DFT results

reaction MoF* → Mo* + F* on Mo/Si-terminated tetragonal MoSi2(110) / rev-vdW-DF2 (remark: this method missed its lab check) / transition-state energy relative to the adsorbed reactant: 0.97 eV
phosphosilicate glass with one P to eight Si (modelled as Si32P4O74), reaction Si-O + NH3 → Si-NH2 + H-O of one molecule with one Si-O bond, at one 1.63 Å bond picked for a low transition state and for a low product, with the attacked Si bonded to 4 O, and the leaving O to 1 P and 1 Si at an angle of 155° to the bond / r2SCAN+rVV10 (remark: the glass is a bond-switching model) / ZPE(pre-reaction complex) − ZPE(free molecule) − ZPE(empty glass): 0.15 eV / ZPE correction to ΔE_rxn (relative to the separated gas molecule and glass): 0.07 eV
clean (100) surface of TiN, reaction [C6H4N3]* + Ru(EtCp)2 → EtCp* + [C6H4N3]Ru(EtCp)* (Ru(EtCp)2 = bis(ethylcyclopentadienyl)ruthenium) at a full inhibitor layer of benzotriazole (bound by benzotriazole → C6H4N3* + ½ H2; 5.0 per nm²), supercell area 1.78 nm², p_gas = 10 Pa / transition-state theory on rev-vdW-DF2//r2SCAN+rVV10 (remark: not checked against measurements; a surface atom is drawn up, over an unknown barrier; from a constrained structure, not a true saddle; its electronic state is in doubt; with estimated vibrations) / log10 of the surface reaction rate constant relative to the adsorbed state, k in s⁻¹, T = 250 °C: -111.2
CH2C(ads) → CHC(ads) + H(ads) on Si-terminated C54-phase TiSi2(111) / r2SCAN+rVV10//rev-vdW-DF2 (remark: the same calculation in rev-vdW-DF2 missed its lab check) / transition-state energy relative to the adsorbed reactant: 1.20 eV
isolated neutral H–La atom pair, lowest state found, head-on (180° c.m. scattering), c.m. energies / scalar-relativistic CCSD(T) (remark: not checked against measurements) / minimum internuclear distance at a collision energy of 1000 eV: 0.2166 angstrom
[NbO(H3SiO4)(OH)3(H2O)]⁻ in aqueous solution, distorted octahedral, singlet, ligand bound by 1 O, protonated at O ×3; ligand, in any protonation state: silicate / B3LYP-D4/C-PCM with no outer waters / Nb–O(ligand) bond length: 2.025 angstrom / r(Nb-oxo): 1.745 angstrom / shortest distance from Nb to a coordinated hydroxide oxygen: 1.984 angstrom / Nb–OH bond length (max): 2.065 angstrom / Nb–O(H2O) bond length: 2.584 angstrom
SiO2-on-Si(001) system compressed by 1.5% along both in-plane axes, Si atom (bonded to 4 O at 1.60 to 1.62 Å; 1.1 Å into the amorphous SiO2 from the interface) in a stack / hybrid DFT (HSE06) (remark: one small model of the interface) / Si IAO charge (ground state): 1.83 e
the gas-phase reaction Ga(OiPr) → Ga(OH) + propene / ωB97M-V//PBE0-D3(BJ) (remark: not checked against measurements) / HTS − H_reactants at 298 K, single step: 262.2 kJ mol⁻¹ / one-step free-energy barrier, ΔG‡, at T = 298 K and p = 1 bar: 260 kJ mol⁻¹ / one-step free-energy barrier, ΔG‡, at T = 500 K and p = 1 bar: 259 kJ mol⁻¹ / one-step free-energy barrier, ΔG‡, at T = 700 K and p = 1 bar: 257 kJ mol⁻¹
the gas-phase addition MoO2I2 + SiH4 → Mo(SiH3O)(OH)I2 / PW6B95-D3(BJ)//ωB97X-D3(BJ) (remark: not checked against measurements) / enthalpy of reaction at 298 K: -86.5 kJ mol⁻¹
perovskite-phase SrTiO3 with Ca occupying 4 of the Sr sites in 8 formula units, one quasi-random cell, (001) film at 0% biaxial strain, space group Pm, pseudocubic axes a ≤ b, single domain at 0 K and fixed strain / r2SCAN+rVV10 with PBEsol's Born charges and ε∞ (remark: this method missed its lab check; the perovskite cell's tilts and polarity may come from its cation order; for one orientation of the dopants; the cell is polar, so this may be a frozen ferroelectric's response; omits the quantum motion that keeps real SrTiO3 non-polar) / lowest principal value of the static dielectric constant κ: 48.4 / middle eigenvalue of ε_static: 169 / maximum static dielectric eigenvalue ε_max: 910
the aqueous cleavage of the Si-O bond of Si(OH)-O at a corner of the prism Si6O9, on the edge between its two triangles, whose other corners bear H (a cluster model of SiO2) by H3PO4, 3 further explicit waters, etchant at 1 mol/L, associative path / ωB97M-V/SMD//B3LYP-D4 (remark: this method missed its lab check) / ΔG(separated reactants → reactant complex) at 25 °C: 18.0 kJ mol⁻¹ / ΔG_TS1 relative to the sum of the isolated reactants (Si–O bond making, T = 25 °C): 53.1 kJ mol⁻¹ / ΔG of the adduct intermediate with respect to the separate reactants at 25 °C: 44.6 kJ mol⁻¹ / G(TS2) − ΣG(isolated reactants) for Si–O bond breaking with 2 H transfers at 25 °C: 86.8 kJ mol⁻¹ / free energy of the product complex with respect to the isolated reactants at 25 °C: 27.1 kJ mol⁻¹
gaseous Mg(OH), name: hydroxomagnesium / binary-encounter-Bethe (BEB) theory on Hartree-Fock orbitals with an ωB97M-V threshold (remark: not checked against measurements) / Maxwellian EII rate coefficient at kT_e = 2 eV: 7.6e-16 m³/s / Maxwellian EII rate coefficient at kT_e = 3 eV: 3.6e-15 m³/s / Maxwellian EII rate coefficient at kT_e = 5 eV: 1.5e-14 m³/s / Maxwellian EII rate coefficient at kT_e = 10 eV: 5.1e-14 m³/s
low-density amorphous InGaZnO4 (mass density 4.75 g/cm³) containing an O_i defect, charge -2, as an oxide ion, with O bonded to Ga at 1.84 Å, Ga at 1.86 Å, Zn at 2.03 Å / DFT (r2SCAN) (remark: a learned potential made the glass) / highest harmonic LVM wavenumber of the defect in a rigid host: 670 cm⁻¹ / net atomic charge of that O from Bader analysis: -1.32 e
bare RuAl (110) substrate, Zn atom (in CH3Zn; bonded to C, and to 2 Ru of the surface) of reacted ZnMe2 (split into CH3Zn (on Ru) and CH3 (on Al and Ru)), adsorbed at a surface density of 1.00 × 10¹⁴ per cm² / RPBE ΔSCF on r2SCAN+rVV10 geometries (remark: not checked against measurements; other products may be lower) / core-level Zn 2p3/2 binding-energy shift (relative to Zn bonded to 2 C in gaseous ZnMe2, after adding the adsorbate-free surface's work function): -3.09 eV
4H-carborundum (No. 186), Be replacing C, quasi-cubic C site, spin moment 2 μB in charge state 0 and 1 μB in charge state -1 / hybrid DFT (HSE06) (remark: the same atoms are lower as another defect; the spin is unsure; such values missed their lab check) / relaxation energy in charge state 0, from the equilibrium geometry of charge state -1: 0.43 eV / Huang–Rhys factor in charge state 0, starting from the geometry of charge state -1: 7.1 / effective mode energy in charge state 0, one-dimensional 0/-1 configuration coordinate: 53 meV / relaxation energy in charge state -1, from the equilibrium geometry of charge state 0: 0.44 eV / Huang–Rhys factor in charge state -1, starting from the geometry of charge state 0: 7.1 / effective mode energy in charge state -1, one-dimensional 0/-1 configuration coordinate: 55 meV
surface reaction Pt(CO)2(a) → Pt(CO)(a) + CO(a) over Si-terminated PtSi(011) (axes b < a < c) / r2SCAN+rVV10//rev-vdW-DF2 (remark: the same calculation in rev-vdW-DF2 missed its lab check) / transition-state energy relative to the adsorbed reactant: 0.75 eV